Calculated properties

- tetragonal TaIr₃Al₂ (P4/mmm): DFT-HSE06 formation energy -1.07 eV/atom
- triclinic Mg₄Pb₄Te₃SSe₄ (P1): DFT-r2SCAN formation energy -0.90 eV/atom
- trigonal HfV₃Al₂C₂ (P3m1): PET-OMAD-S (machine-learned potential) formation energy -0.56 eV/atom
- KTaF6 (P42/mcm): DFT-PBEsol formation energy -3.27 eV/atom
- tetragonal Ti₄VN₄ (I4/m): r2SCAN+rVV10 formation energy -1.79 eV/atom
- tetragonal Sr₂Li₂CoO₂Se₂ (I4/mmm): DFT-r2SCAN (remark: doubtful: it includes the strain energy of another functional's geometry) formation energy -1.91 eV/atom
- monoclinic C₆H₄BClF₃AsO₂ (C2/c): DFT (LDA) (remark: doubtful: it includes the strain energy of another functional's geometry) formation energy -0.76 eV/atom
- trigonal RbIrBiO₆ (P312): DFT-r2SCAN formation energy -0.98 eV/atom
- URh2Ge2 (P4/nmm): PET-OMat-S (machine-learned potential) (remark: not the ground state) formation energy -0.54 eV/atom
- orthorhombic TiCoNiCu (Pmmm): DFT (LDA) formation energy -0.36 eV/atom
- tetragonal Zr₄WN₄ (I4/m): vdW-DF3-opt2 (remark: doubtful: it includes the strain energy of another functional's geometry) formation energy -1.60 eV/atom
- tetragonal Ti₃Mo₅ (P4/mmm): optB88-vdW (remark: doubtful: it includes the strain energy of another functional's geometry) formation energy -0.15 eV/atom
- GaAl2C (P63/mmc): AM05 formation energy -0.02 eV/atom
- trigonal MgSnH₆ (P312): DFT-PBEsol formation energy 0.18 eV/atom
- monoclinic Cu₃AsSSe₃ (Cm): PET-OMat-S (machine-learned potential) formation energy -0.17 eV/atom
- trigonal V₆CrGe (P3): PET-OMat-S (machine-learned potential) formation energy -0.20 eV/atom
- orthorhombic MoCoNi₂Si₅ (Imm2): DFT-PBEsol formation energy -0.39 eV/atom
- tetragonal CaRhFeP₂ (I4̄m2): TM formation energy -0.87 eV/atom
- trigonal Ba₃MgFe₂O₉ (P3̄m1): DFT-PBEsol formation energy -2.10 eV/atom
- tetragonal MnOs₄Co₂Pd (I4/mmm): MACE-MPA-0 (machine-learned potential) formation energy 0.43 eV/atom
- orthorhombic SrAg₂Hg₆ (Immm): DFT-PBEsol formation energy -0.14 eV/atom
- triclinic Zr₆RuO (P1̄): MACE-MPA-0 (machine-learned potential) formation energy -0.81 eV/atom
- tetragonal BaCuZnGe₂ (I4̄m2): DFT-PBEsol formation energy -0.39 eV/atom
- rhombohedral Mg₂Hg₂SSe₃ (R3m): DFT-PBEsol formation energy -0.73 eV/atom